Computed values

cubic diamond (carbon), substitutional Fe atom, charge -1, spin 1/2, about C3v symmetry, nucleus: Fe with 4 C at 1.75 Å, part of the defect and with the most spin; DD-PBE0 on HSE06 geometries (remark: transition-metal guests' couplings missed their lab check; the orbital term is left out, and may be large); A_iso(⁵⁷Fe) 0.04 MHz; iron-57 axial hyperfine constant (A∥ − A_iso)/2 21.7 MHz
low-cristobalite SiO2(101) carrying 4.9 single (Q³) SiOH groups per 100 Å², reaction O-SiH(OH)2* + H2O → O-Si(OH)3* + H2 (co-reactant's ligand exchange; following O-H* + SiH(NMe2)3 → O-SiH(NMe2)2* + HNMe2 and then O-SiH(NMe2)2* + H2O → O-SiH(NMe2)(OH)* + HNMe2 and then O-SiH(NMe2)(OH)* + H2O → O-SiH(OH)2* + HNMe2; the grafted Si is bonded to one O of the surface), periodic cell with a 1.63 nm² cross section; r2SCAN+rVV10 (remark: charges from the smooth valence density); atoms-in-molecules (Bader) charge on the reacting silicon in the activated complex 3.19 e
a 3-atom Re cluster on bare ZrN(100), lowest form found, unreacted with the surface; DFT (PBEsol) (remark: the same calculation in r2SCAN+rVV10 missed its lab check); energy released per atom when isolated adatoms aggregate into the cluster (positive if exothermic) 1.19 eV; reaction energy for cluster(N) → cluster(N−1) + isolated adatom, all adsorbed 1.92 eV; energy per metal atom referenced to the bulk phase of the metal 2.77 eV; average energy per atom needed to remove all atoms of the cluster from the surface to vacuum as free atoms 6.02 eV
polar orthorhombic (Pca21) ZrO2 with Ce on 12.5% of the cation sites, (111) film at +2% biaxial strain, one quasi-random Zr28Ce4O64 cell, uniform polarization reversal with oxygen crossing the cation planes, through Pbcm; DFT (PBEsol) (remark: the same calculation in r2SCAN+rVV10 missed its lab check; real films switch at far lower fields); intrinsic coercive field from max. dE/dP along the path, forward switching 14.1 MV/cm; intrinsic coercive field for backward switching, from the steepest slope of the energy path 14.2 MV/cm
β-trisilicon tetranitride, P on the Si site adjacent to Ti on the Si site, charge 0, spin 1/2, about C1 symmetry, nucleus: P with 4 N at 1.58 to 1.67 Å, part of the defect, 3.01 Å from the atom with the most spin; DD-PBE0 on HSE06 geometries (remark: the isotropic part lacks core polarization); ³¹P Fermi contact hyperfine constant 109 MHz; axial hyperfine parameter b of phosphorus-31 (with A∥ = a + 2b) 5.18 MHz
B on Si's site near the interface of SiO2 on Si3N4, 0.8 Å into the amorphous SiO2 from interface 2, at a site bonded to 1 N + 3 O; r2SCAN meta-GGA (remark: one site in one model; the same calculation in HSE06 missed its lab check); U_eff = E(q+1) + E(q−1) − 2E(q) at q = 0 1.38 eV
Zn2SnO4 (P4122) with Ti on 6.25% of the Zn sites (1.5×10²¹ cm⁻³), periodic array of neutral dopants, site beside 6 O, at the undoped r2SCAN lattice, site symmetry 2, no spin-orbit coupling; LAK on r2SCAN geometries (remark: not checked against measurements); centroid of the lowest majority-spin Ti d-derived conduction-band level above the VBM 2.90 eV; lower band edge of the lowest majority-channel Ti d resonance in the conduction band with respect to the VBM 2.87 eV; upper edge of the lowest majority-spin Ti d band in the conduction band, above the VBM 2.94 eV; occupancy of the lowest majority-spin Ti d level in the conduction band 100 %; titanium share of the lowest majority-spin Ti d band in the conduction band 85 %
a-InZnO (In:Zn = 1:1), O atom (neighbours Zn at 1.92 Å (which has 4 O), In at 2.09 Å (6 O), In at 2.13 Å (5 O)), pristine, quenched model 7, 1 eV broadening, energies calibrated against the measured ZnO peak; r2SCAN with half a core hole (remark: such values missed their lab check; a learned potential made the glass); energy of the 5th of 5 peaks in the oxygen K-edge X-ray absorption spectrum 546.5 eV
hydroxylated (-111) facet of m-HfO2 bearing 2.3 terminal and 2.3 bridging OH groups plus 2.3 adsorbed H2O per nm², Ga atom (in C2H6Ga; bonded to 2 C, and to 2 O of the surface) of the adsorbed product of the step O-H* + GaMe3 → O-GaMe2* + CH4, at a coverage of 0.76/nm²; HSE06 ΔSCF on r2SCAN+rVV10 geometries (remark: its lab check passed, but had no case like this; its calibration, in a metal, may not carry over; the product may have lower forms); E_B(Ga 2p3/2) (adsorbate-free surface E_vac = 0, calibrated to one experimental line) 1121.89 eV
a-InZnO (In:Zn = 5:1), O atom (bonded to 4 In; 3.45 Å from the defect) at an O vacancy holding two H (charge 0; as two H on metals; the missing O was bonded to 3 In; nearest metals In at 2.0 Å, In at 2.3 Å, In at 2.5 Å, Zn at 2.9 Å and In at 3.4 Å); HSE06 on r2SCAN geometries (remark: such values missed their lab check; a learned potential made the glass); ¹⁷O quadrupolar coupling constant C_Q 2.03 MHz
antipolar orthorhombic (Pbca) ZrO2 with Y on 6.25% of the cation sites and Mo on 3.12% of the cation sites, stress-free, one quasi-random Zr29Y2MoO64 cell; HSE06 on r2SCAN+rVV10 geometries (remark: not checked against measurements); E_HOMO − E_HOMO(polar Pca2_1 phase), anion-aligned -0.13 eV; conduction-band-minimum shift from the polar Pca21 phase's value, anion-aligned -0.06 eV
bare Ni(111), ordered monolayer of the thiol C12H26S (R-SH → RS* + ½ H2, R = dodecyl), 5.5 molecules per nm², 2 per cell; rev-vdW-DF2 (remark: not fully relaxed); total number of gauche linkages in the tails 0 per cell; mean count of surface attachment bonds 3 per molecule; average S–Ni bond length (molecule–surface) 2.32 Å
the gas-phase dissociative electron attachment e⁻ + Nb(SiMe3)F4 → NbF4⁻ + SiMe3; B2GP-PLYP-D3(BJ)//ωB97X-D3(BJ) (remark: not checked against measurements); thermochemical threshold at 0 K 0.52 eV
surface reaction HCHO* → HCO* + H* over Mo(110) in the presence of 2.3 adsorbed acac groups per nm², 1.75 nm² cell, acac: acetylacetonate; rev-vdW-DF2 (remark: this method missed its lab check on clean surfaces' barriers; the layer has a lower arrangement that the search missed); barrier height from the adsorbed reactant to the transition state 0.33 eV
A-lanthanum sesquioxide, N on the O site adjacent to Si on the La site, charge +3, spin 1/2, on the O site with 4 La at a mean 2.39 Å, about C1 symmetry, nucleus: La with 7 O at 2.33 to 2.80 Å and 1 N at 3.01 Å, 3.01 Å from the atom with the most spin; HSE06 hybrid DFT (remark: the isotropic part lacks core polarization); ¹³⁹La Fermi contact hyperfine coupling -17.3 MHz; ¹³⁹La dipolar hyperfine term A_dip (A∥ = A_iso + 2A_dip) -2.66 MHz
a-InZnO (In:Zn = 1:2), Zn atom (bonded to 5 O; to 4 O without the defect; 2.56 Å from the defect) at an O vacancy holding one H (charge +1; as H on metal; the missing O was bonded to 2 In and 2 Zn; nearest metals Zn at 1.9 Å, In at 2.3 Å, Zn at 2.6 Å, In at 2.7 Å and Zn at 3.1 Å); r2SCAN meta-GGA (remark: not checked against measurements; a learned potential made the glass; without the cell's charged background, about 0.2 eV higher per unit of positive charge; with the core hole its sign may differ); Zn 1s XPS binding energy shift (initial-state approximation) referenced to the mean of all Zn sites in the defect-free film 0.06 eV; Zn 1s binding energy shift without final-state effects, relative to the same atom in the absence of the defect 0.29 eV
amorphous oxide with a metal composition of In:Ga:Zn = 1:4:1, Ga atom (bonded to 5 O; to 4 O without the defect; 2.74 Å from the defect) at an O vacancy (charge +2; the missing O was bonded to 1 In, 1 Ga and 1 Zn; nearest metals Zn at 2.2 Å, In at 2.4 Å, Ga at 2.7 Å, Ga at 3.2 Å and Ga at 3.8 Å); LAK on r2SCAN geometries (remark: such values missed their lab check; a learned potential made the glass); ⁷¹Ga quadrupolar coupling constant C_Q 23.3 MHz
GaN(10-10) terminated by Ga–NH2 and N–H groups (one per surface Ga and N, respectively), reaction N-Ga(NMe2)2* + NH3 → N-Ga(NH2)(NMe2)* + HNMe2 (co-reactant's ligand exchange; following N-H* + Ga(NMe2)3 → N-Ga(NMe2)2* + HNMe2; the grafted Ga is bonded to one NH and one NH2 of the surface), periodic cell with a 0.99 nm² cross section; r2SCAN+rVV10 (remark: this method missed its lab check on barriers; a higher saddle may lie on the way; the path ends above the lowest product, and the step's own rise may be far lower); overall activation energy (maximum energy increase from any state to any later state, including desorption) 1.51 eV
cubic elemental ruthenium [Fm-3m, no. 225], relaxed [100] tensile loading at a fixed hydrostatic pressure of −2 GPa, stress and strain measured from equilibrium at that pressure; DFT (PBEsol) (remark: past the first instability in r2SCAN); true stress σ at a tensile strain of 7.5% 24.9 GPa; true stress σ at a tensile strain of 10% 32.0 GPa; true stress σ at a tensile strain of 12.5% 38.2 GPa; true stress σ at a tensile strain of 15% 43.3 GPa; true stress σ at a tensile strain of 17.5% 47.1 GPa; true stress σ at a tensile strain of 20% 49.4 GPa
F-43m InP containing 6.1×10²⁰ cm⁻³ of Hg_In defects (3.12% of In sites), without spin-orbit coupling, r2SCAN+rVV10 cell size and shape kept as before doping, periodically spaced neutral dopants; LAK on r2SCAN geometries (remark: not checked against measurements); ratio of free-hole concentration to dopant concentration 1
wurtzite Al0.67Sc0.33N(0001) film sandwiched between two Mo(110) electrodes under short-circuit boundary conditions, 8 cation planes thick, ordered alloy with zigzag chains of the rarer cation, bcc Mo strained to fit the film, abrupt single-domain model, with Pt in place of the metal of the electrode's first plane at its top interface, polarized away from the top interface; TASK on r2SCAN+rVV10 geometries (remark: not checked against measurements; an electrode reconstructed); shift in the top-interface electron SBH from the unmodified interface's 1.01 eV
(111)-oriented bixbyite Y2O3 hydroxylated to 3.1 bridging OH per nm² and then covered with 2.1 adsorbed HCl per nm², removal of one surface atom as YCl3(g), lateral cell area of 1.94 nm²; r2SCAN+rVV10 (remark: not checked against measurements; a rebuilt layer, which a real surface needn't reach; an upper bound); E_removal (easiest site found, any ligands from the surface) 8.88 eV
oxygen interstitial near the interface between monoclinic HfO2(001) and amorphous SiO2, 2.3 Å into the monoclinic HfO2 from interface 2, bonded to 3 Hf at charge 0, bonded to 3 Hf at charge -2; HSE06 hybrid DFT (remark: one site in one model; the defect moves or rebonds away from this site; its depth differs with its charge; this method missed its lab check); ε(0/-2) − E_VBM (monoclinic HfO2) 2.14 eV; (0/-2) CTL below the CBM of m-HfO2 3.54 eV; 0/-2 CTL referenced to the VBM of amorphous SiO2 2.74 eV; trap level (0/-2) below E_C of a-SiO2 4.73 eV
subsurface H_i at the Si-terminated hexagonal MoSi2(10-11) surface, 1.4 H atoms/nm², lowest-energy site within 2.15 Å below the surface; BEEF-vdW on rescaled rev-vdW-DF2 geometries (remark: the same calculation in rev-vdW-DF2 missed its lab check on pure metals); E_abs(H) vs. ½ H2(g) (exothermic if < 0) 0.80 eV; energy relative to adsorbed H 1.14 eV